Simulation summary

- prereaction complex for gas-phase formation of Mo(C2H5)Br4I from MoBr4 and CH3CH2I by oxidative addition (OA), triplet: ωB97X-D3(BJ) C-I internuclear distance for the bond broken in going from reactants to products 2.13 angstrom, bond order (Mayer) of the C–I bond broken on going from reactants to products 0.99, Mo-C internuclear distance for the bond formed in going from reactants to products 3.86 angstrom, Mayer bond order (MBO) of the Mo–C bond created during the reaction 0.00, Mo-I internuclear distance for the bond formed in going from reactants to products 2.84 angstrom, Mayer bond order (MBO) of the Mo–I bond created during the reaction 0.54
- the reactant complex of the gas-phase oxidative addition Ir(hfac)(CO) + CH3CH2I → Ir(C2H5)(hfac)I(CO), singlet; hfac: hexafluoroacetylacetonate: ωB97X-D3(BJ) C-I internuclear distance for the bond broken in going from reactants to products 2.13 angstrom, bond order (Mayer) of the C–I bond broken on going from reactants to products 0.99, Ir-C internuclear distance for the bond formed in going from reactants to products 3.61 angstrom, Mayer bond order (MBO) of the Ir–C bond created during the reaction 0.00, Ir-I internuclear distance for the bond formed in going from reactants to products 2.55 angstrom, Mayer bond order (MBO) of the Ir–I bond created during the reaction 0.70
- transition state of the gas-phase oxidative addition Rh(EtCp) + CH3CH2I → Rh(C2H5)(EtCp)I, triplet path: ωB97X-D3(BJ) length of the C-I bond being cleaved 2.27 angstrom, C-I Mayer bond order (breaking bond) 0.82, incipient Rh–C bond distance 2.41 angstrom, Rh–C Mayer bond order (forming bond) 0.26, incipient Rh–I bond distance 2.62 angstrom, Rh–I Mayer bond order (forming bond) 0.53
- formation of Ru(CH2CHCHCH2)(C2H5)I(CO)2 from Ru(CH2CHCHCH2)(CO)2 and CH3CH2I by gas-phase oxidative addition: ωB97X-D3(BJ) (remark: the path may end in a higher isomer of the product) r(C···I) in the product (cleaved bond) 4.89 angstrom, residual C···I Mayer bond order in the product after cleavage of that bond 0.06, Ru-C distance in the product (new bond) 2.14 angstrom, Mayer bond order of the new Ru-C bond in the product 0.89, Ru-I distance in the product (new bond) 2.75 angstrom, Mayer bond order of the new Ru-I bond in the product 0.81